Gd5Te7 (gadolinium telluride) (space group P-1, no. 2), (-112) face by DFT (r2SCAN) => work function Φ 3.8 eV
VCoP (space group Pnma), (112) surface by DFT (r2SCAN) => work function Φ 4.5 eV
BaRh2Ga3 (space group Cmcm), (100) surface by DFT (r2SCAN) => work function Φ 2.4 eV
dicobalt germanide (Co2Ge) (space group Pnma, no. 62), (210) face by DFT (r2SCAN) => work function Φ 4.7 eV
CsCl-type ScAl, (110) face by DFT (r2SCAN) => work function Φ 3.7 eV
intermetallic MnIr2 (space group I4/mmm, no. 139), (103) face by r2SCAN+rVV10 => work function Φ 5.3 eV
RuB4 (space group Pmmn), (110) surface by DFT (r2SCAN) => work function Φ 5.4 eV
MgPt5P (space group P4/mmm), (001) surface by DFT (r2SCAN) => work function Φ 5.4 eV
Ge2Te3 (space group P-31m, no. 162), (0001) face by r2SCAN+D4 => work function Φ 5.0 eV
ScNiGe (scandium nickel germanide) (space group Pnma, no. 62), (101) face, no spin by DFT (r2SCAN) => work function Φ 3.5 eV
hcp dysprosium, (0001) face by DFT (r2SCAN) => work function Φ 3.6 eV; vs measured: Dy (A3 (hcp), P63/mmc): work function 3.09 eV (thermionic)
ullmannite-type NiSbSe, (100) face, no spin by DFT (r2SCAN) => work function Φ 4.7 eV
D03 Fe3Ga (space group Fm-3m, no. 225), (331) face by DFT (r2SCAN) => work function Φ 4.3 eV
Fe3Co (space group P4/mmm), (211) surface by DFT (r2SCAN) => work function Φ 4.3 eV
ScGe (space group Cmcm), (101) surface by DFT (r2SCAN) => work function Φ 4.1 eV
intermetallic CaYCo4 (space group F-43m, no. 216), (110) face by DFT (r2SCAN) => work function Φ 3.2 eV
Ti3Ta2C4 (titanium tantalum carbide) (space group C2/m, no. 12), (001) face by DFT (r2SCAN) => work function Φ 3.3 eV
YZr2N3 (yttrium zirconium nitride) (space group Immm, no. 71), (103) face by DFT (r2SCAN) => work function Φ 1.8 eV
tetragonal pentatantalum trisilicide, (101) face by DFT (r2SCAN) => work function Φ 4.2 eV
Zr2Fe3Ge (zirconium iron germanide) (space group P6_3/mmc, no. 194), (10-11) face by DFT (r2SCAN) => work function Φ 3.5 eV
Hf2Te (hafnium telluride) (space group C2/m, no. 12), (001) face by r2SCAN+rVV10 => work function Φ 3.4 eV
intermetallic Hf3Sn (space group I4/mmm, no. 139), (100) face by DFT (r2SCAN) => work function Φ 4.0 eV
ZrW4O12 (zirconium tungsten oxide) (space group P2_1/c, no. 14), (21-1) face by r2SCAN+rVV10 => work function Φ 4.8 eV
Sc6Ni2N (scandium nickel nitride) (space group P2_1/c, no. 14), (10-2) face, no spin by DFT (r2SCAN) => work function Φ 3.5 eV